First-principles data

amorphous InGaO_x (In/Ga = 3/1), O atom (bonded to 4 In; 3.04 Å from the defect) at an O vacancy holding one H (charge +1; as H on metal; the missing O was bonded to 4 In; nearest metals In at 1.9 Å, In at 2.3 Å, In at 2.6 Å, In at 2.8 Å and In at 3.3 Å) by HSE06 on r2SCAN geometries (remark: such values missed their lab check; a learned potential made the glass) => ¹⁷O quadrupole coupling C_Q (eQV_zz/h) 2.60 MHz
amorphous GaZnO_x (Ga/Zn = 5/1), O atom (bonded to 3 Ga; 3.76 Å from the defect) at interstitial H (charge +1; as a hydroxyl; nearest metals Ga at 2.4 Å, Ga at 2.5 Å, Ga at 2.5 Å, Zn at 3.0 Å and Ga at 3.1 Å) by HSE06 on r2SCAN geometries (remark: such values missed their lab check; a learned potential made the glass) => ¹⁷O quadrupole coupling C_Q (eQV_zz/h) 6.43 MHz
amorphous InGaO_x (In/Ga = 1/2), O atom (bonded to 1 In and 3 Ga; 2.52 Å from the defect) at an O vacancy holding two H (charge +2; as one H on metal and a hydroxyl; the missing O was bonded to 1 In and 2 Ga; nearest metals Ga at 1.9 Å, In at 2.2 Å, Ga at 2.5 Å, Ga at 2.8 Å and Ga at 3.6 Å) by LAK on r2SCAN geometries (remark: such values missed their lab check; a learned potential made the glass; the sign means little, as η is near 1) => ¹⁷O quadrupole coupling C_Q (eQV_zz/h) 1.78 MHz
amorphous In-Ga oxide (In:Ga = 1:5), O atom (neighbours Ga at 1.87 Å (which has 4 O), Ga at 1.97 Å (4 O), In at 2.27 Å (5 O), In at 2.47 Å (6 O); 1.48 Å from the defect) at an O vacancy (charge +2; the missing O was bonded to 3 Ga; nearest metals Ga at 1.6 Å, Ga at 2.0 Å, Ga at 2.1 Å, In at 2.9 Å and Ga at 3.6 Å) by r2SCAN meta-GGA (remark: such values missed their lab check; a learned potential made the glass) => ¹⁷O quadrupole coupling C_Q (eQV_zz/h) 4.78 MHz, asymmetry parameter η of the electric field gradient tensor 0.58
amorphous InZnO_x (In/Zn = 2/1), O atom (bonded to 2 In and 1 Zn; 3.32 Å from the defect) at interstitial H (charge +1; as a hydroxyl; nearest metals In at 2.6 Å, In at 2.6 Å, In at 2.9 Å, In at 3.4 Å and In at 3.5 Å) by LAK on r2SCAN geometries (remark: such values missed their lab check; a learned potential made the glass) => ¹⁷O quadrupole coupling C_Q (eQV_zz/h) 3.57 MHz
Ga₂O₃ with an amorphous structure, O atom (bonded to 3 Ga at 1.83 to 2.01 Å), defect-free, quenched sample 5 by r2SCAN meta-GGA (remark: such values missed their lab check; a learned potential made the glass) => ¹⁷O quadrupole coupling C_Q (eQV_zz/h) 5.87 MHz, asymmetry parameter η of the electric field gradient tensor 0.35
amorphous In-Ga-Zn oxide (In:Ga:Zn = 2:1:3), O atom (bonded to 1 In, 1 Ga and 2 Zn at 1.98 to 2.15 Å), defect-free, quenched sample 3 by r2SCAN meta-GGA (remark: such values missed their lab check; a learned potential made the glass; the sign means little, as η is near 1) => ¹⁷O quadrupole coupling C_Q (eQV_zz/h) 2.44 MHz, asymmetry parameter η of the electric field gradient tensor 0.92
amorphous InZnO_x (In/Zn = 5/1), O atom (bonded to 2 In and 2 Zn; 3.73 Å from the defect) at interstitial H (charge +1; as a hydroxyl; nearest metals Zn at 2.3 Å, Zn at 2.3 Å, In at 2.5 Å, In at 2.6 Å and In at 2.7 Å) by r2SCAN meta-GGA (remark: such values missed their lab check; a learned potential made the glass) => ¹⁷O quadrupole coupling C_Q (eQV_zz/h) -1.51 MHz, asymmetry parameter η of the electric field gradient tensor 0.10
amorphous indium gallium zinc oxide with an atomic ratio of In:Ga:Zn = 10:1:1, O atom (bonded to 2 In and 1 Ga at 1.81 to 2.11 Å) (the lower in coupling of 2 such), defect-free, quenched sample 5 by HSE06 on r2SCAN geometries (remark: such values missed their lab check; a learned potential made the glass) => ¹⁷O quadrupole coupling C_Q (eQV_zz/h) 4.33 MHz
amorphous InZnO_x (In/Zn = 1/3), O atom (bonded to 1 In and 3 Zn; to 1 In and 2 Zn without the defect; 2.77 Å from the defect) at an O vacancy holding one H (charge +1; as H on metal; the missing O was bonded to 1 In and 3 Zn; nearest metals Zn at 1.8 Å, Zn at 2.0 Å, In at 2.4 Å, Zn at 2.5 Å and Zn at 3.0 Å) by LAK on r2SCAN geometries (remark: such values missed their lab check; a learned potential made the glass; the sign means little, as η is near 1) => ¹⁷O quadrupole coupling C_Q (eQV_zz/h) 2.91 MHz
amorphous In-Ga-Zn oxide (In:Ga:Zn = 3:2:1), O atom (bonded to 3 In and 1 Zn; 3.78 Å from the defect) at interstitial H (charge +1; as a hydroxyl; nearest metals In at 2.5 Å, Zn at 2.5 Å, Zn at 2.8 Å, In at 2.9 Å and In at 3.0 Å) by r2SCAN meta-GGA (remark: such values missed their lab check; a learned potential made the glass) => ¹⁷O quadrupole coupling C_Q (eQV_zz/h) 2.81 MHz, asymmetry parameter η of the electric field gradient tensor 0.32
amorphous In-Ga-Zn oxide (In:Ga:Zn = 3:1:1), O atom (neighbours Ga at 1.84 Å (which has 4 O), Zn at 2.04 Å (5 O), Zn at 2.17 Å (4 O), In at 2.22 Å (4 O); 2.71 Å from the defect) at an O vacancy (charge 0; the missing O was bonded to 2 In and 2 Zn; nearest metals In at 1.6 Å, In at 1.8 Å, Zn at 2.3 Å, Zn at 2.5 Å and Zn at 3.2 Å) by HSE06 on r2SCAN geometries (remark: such values missed their lab check; a learned potential made the glass; includes a lasting rearrangement of the glass) => ¹⁷O quadrupole coupling C_Q (eQV_zz/h) -4.97 MHz, asymmetry parameter η of the electric field gradient tensor 0.73
amorphous GaZnO_x (Ga/Zn = 1/1), O atom (bonded to 1 Ga and 2 Zn at 1.86 to 1.94 Å), defect-free, quenched sample 8 by HSE06 on r2SCAN geometries (remark: such values missed their lab check; a learned potential made the glass) => ¹⁷O quadrupole coupling C_Q (eQV_zz/h) 3.68 MHz
amorphous In2O3, O atom (bonded to 4 In; 3.24 Å from the defect) at an O vacancy (charge 0; the missing O was bonded to 4 In; nearest metals In at 1.9 Å, In at 2.1 Å, In at 2.3 Å, In at 2.8 Å and In at 3.9 Å) by r2SCAN meta-GGA (remark: such values missed their lab check; a learned potential made the glass; the structure isn't a minimum in HSE06; it may ionize in a larger cell) => ¹⁷O quadrupole coupling C_Q (eQV_zz/h) 3.14 MHz, asymmetry parameter η of the electric field gradient tensor 0.47
amorphous In-Ga oxide (In:Ga = 1:1), O atom (bonded to 1 In and 2 Ga; 3.29 Å from the defect) at interstitial H (charge -1; as H on metal; nearest metals In at 1.8 Å, Ga at 2.9 Å, Ga at 3.0 Å, Ga at 3.2 Å and Ga at 3.3 Å) by LAK on r2SCAN geometries (remark: such values missed their lab check; a learned potential made the glass; usually not the lowest form at this charge; the sign means little, as η is near 1) => ¹⁷O quadrupole coupling C_Q (eQV_zz/h) -3.03 MHz
amorphous In-Zn oxide (In:Zn = 1:2), O atom (of a hydroxyl; neighbours Zn at 1.99 Å (which has 4 O), Zn at 2.03 Å (4 O), Zn at 2.12 Å (6 O); H at 0.986 Å; 0.99 Å from the defect) at interstitial H (charge +1; as a hydroxyl; nearest metals Zn at 2.3 Å, Zn at 2.4 Å, In at 2.5 Å, Zn at 2.5 Å and Zn at 2.6 Å) by r2SCAN meta-GGA (remark: such values missed their lab check; a learned potential made the glass) => ¹⁷O quadrupole coupling C_Q (eQV_zz/h) -5.05 MHz, asymmetry parameter η of the electric field gradient tensor 0.42